Calculated properties

monoclinic Zr$_2$Sn$_4$S$_5$ClSe$_6$ [Pm], close pair / r2SCAN+D3(BJ) / minimum distance between the two chlorine atoms: 3.767 Å